Compound & Symmetry & Case & Theory & Remark & Net spin on the atom (in its Voronoi cell) [electrons] \\
\hline
HfO2 & Pca21 & vacancy-silicon pair (V_O–Si_Hf), charge -3, spin 1/2, on the O site with 3 Hf at a mean 2.10 Å, about C1 symmetry, nucleus: Hf with 6 O at 2.03 to 2.23 Å, 3.14 Å from the atom with the most spin & PBEsol on HSE06 geometries & the electron may be partly the host's own & 0.210 \\